Calculated properties

Within SevenNet-l3i5 (machine-learned potential), a neutral Ag-on-Hf antisite in AgInHfS4 (Imma) (56-atom cell, from the pure elements) is found to have a formation enthalpy of 5.54 eV.